Computed values

| Crystal | Symmetry | Functional | Result |
|---|---|---|---|
| U2CeK3Te6 | C2/m | r2SCAN+rVV10 shifted to the HSE06 gap | refractive index at 589 nm (at 38° from a) 2.26; refractive index at 589 nm (at 37° from b) 2.41; refractive index at 589 nm (at 6° from c) 2.43 |
| NaCs2As | P63/mmc | r2SCAN+rVV10 | nearest neighbours (Na–As) 3.14 Å; nearest neighbours (Cs–Na) 3.70 Å |
| CrSe2 | P63/mmc | r2SCAN+rVV10 shifted to the HSE06 gap | refractive index at long wavelengths 4.71; electronic permittivity 22.2; refractive index at 589 nm 3.94; birefringence at long wavelengths 2.146; birefringence at 589 nm 0.605; onset of direct absorption at 1 per μm 0.67 eV |
| SnK4S4 | P42/nmc | r2SCAN+rVV10 | band centre from the valence band top (filled shells, S 3p) -0.92 eV |